Computed values

Calculations on tetragonal scheelite BiVO4 [I41/a] with LAK yield a band gap calculated with the LAK functional of 2.55 eV.